Q: What does optB88-vdW//r2SCAN+rVV10 give for the reaction HfCp(NMe2)3 → Hf(C5H5)(NMe2)2* + NMe2* (HfCp(NMe2)3 = (cyclopentadienyl)tris(dimethylamido)hafnium) on OH-terminated a-MoO₃ (4.1 OH/nm²) as a model for molybdenum native oxide (surface cell area 1.46 nm²) (remark: r2SCAN+rVV10 missed its lab check on barriers; a lower path may exist; an electron probably moves on adsorption; its electronic state is in doubt; one patch of a glass that a learned potential made; the path was followed in a higher electronic state)?
A: The activation barrier (from the adsorbed state) is 0.50 eV.

Q: What does rev-vdW-DF2//r2SCAN+rVV10 give for the reaction N2H4(g) → N2H3* + H* (dissociative adsorption; N2H3 goes to the Ga rest atom and H to the Ga adatom) at an adatom and the nearest rest atom (bare Ga and bare Ga) on clean GaN(0001)-2×2 with Ga adatoms (1.05 nm² cell) (remark: r2SCAN+rVV10 missed its lab check on barriers)?
A: The activation barrier (from the adsorbed state) is 1.03 eV, the transition-state energy (relative to the separated reactants) is -0.60 eV and the reverse barrier is 0.55 eV.

Task: estimate the RPBE//r2SCAN+rVV10 result for the reaction H* + H* → H2(g) (recombinative desorption) at neighbouring atoms of two dimers in one row (Si-H and Si-H) on clean Si(001)-(2×1) apart from the reaction site (2.36 nm² supercell) (remark: r2SCAN+rVV10 missed its lab check on barriers; a bare dimer is flat rather than buckled in some state; the reference surface relaxed to a lower form).
Answer: activation barrier 2.06 eV and reverse barrier (from the adsorbed products) 0.15 eV

Q: What does HSE06-D3(BJ)//r2SCAN+rVV10 with a CCSD(T) cluster correction give for the etch step (*Ge)2(*GeH)GeH + HF(g) + HF(g) → (*Ge)2(*GeH)GeF + HF(g) + H2(g) (HF replacing H, with a second HF as the proton's relay) on Ge(100)-(2×1), with one H on each dimer atom (1.28 nm² cell) (remark: r2SCAN+rVV10 missed its lab check on barriers)?
A: The activation barrier (from the adsorbed state) is 1.48 eV, the transition-state energy (relative to the separated reactants) is 1.08 eV and the reverse barrier (from the adsorbed products) is 1.82 eV.